{"compound": "Mg2LiNi", "space_group": "P4/mmm, tetragonal", "method": "PET-OMat-S (machine-learned potential)", "enthalpy of formation [eV/atom]": -0.07}
{"compound": "Co4Pt5", "space_group": "I4/mmm, tetragonal", "method": "EAM (force field)", "atomic volume [Å³/atom]": 13.1}
{"compound": "SrAuZn2Ga", "space_group": "Imm2", "system": "on the lattice of SrCuZn2Ga", "method": "HSE06", "theoretical band gap [eV]": 0.00}
{"compound": "PdNi2Zn", "space_group": "P4/mmm, tetragonal", "method": "HSE06", "electronic density of states near the Fermi level (within about 0.2 eV) [states/eV per atom]": 0.239, "spin polarization around the Fermi energy [%]": -30.96, "maximum local spin moment [μ_B]": 0.939}
{"compound": "K4PdP2S8", "space_group": "P-1", "method": "MACE-MPA-0+D3(BJ) (machine-learned potential)", "lowest Γ-point phonon frequency excluding acoustic modes (imaginary reported as negative) [cm^-1]": 39.71}
{"compound": "Hf2W3Pt", "space_group": "R-3m", "method": "PBEsol", "enthalpy of formation [eV/atom]": -0.28}
{"compound": "Hf3TiPd2", "space_group": "P4mm, tetragonal", "system": "-0.8% biaxial strain in the (001) plane", "method": "r2SCAN", "(001) out-of-plane strain [%]": 1.300}
{"compound": "AlIn3N2PAs", "space_group": "P1, triclinic", "system": "-2% uniaxial strain along [001]", "method": "HSE06", "atomic volume [Å³/atom]": 18.7}